First-principles data

Crystal  Space group  System  Theory  Result
WTa<sub>2</sub>Al<sub>8</sub>  #12  under uniaxial strain of -1% in the [001] direction  r²SCAN  density of states within about 0.4 eV of the Fermi level 0.352 states/eV per atom; energy relative to the unstrained cell 0.841 meV/atom; uniaxial stress, positive in tension -1.849 GPa
Mg<sub>2</sub>Zn<sub>3</sub>S<sub>2</sub>Te<sub>3</sub>  #160  -  PET-MAD-S 1.6 (machine-learned potential)  shear modulus (Hill average) 18.17 GPa; Young's modulus (Hill average) 48.49 GPa; elastic constant C11 80.03 GPa; elastic constant C12 32.60 GPa; elastic constant C13 30.63 GPa; elastic constant C33 92.45 GPa